Computed values

amorphous SiO2 with 4.1 OH per nm², reaction O-[C4H12NSi]* + Ru(EtCp)2 → O-Ru(EtCp)* + [C4H12NSi]EtCp (Ru(EtCp)2 = bis(ethylcyclopentadienyl)ruthenium) at a full inhibitor layer of bis(dimethylamino)dimethylsilane (bound by SiMe2(NMe2)2 + H* → SiC4H12N* + C2H7N; 2.1 per nm²), less one molecule per cell,, 1.45 nm² cell
functional: HSE06-D3(BJ)//r²SCAN+rVV10
remark: not checked against measurements; a higher saddle may lie on the way; an unconfirmed saddle; one patch of a glass that a learned potential made; the reference layer relaxed to a lower form; the slab has a lower form
transition-state energy (relative to the separated reactants): 3.21 eV
activation barrier (from the adsorbed state): 4.25 eV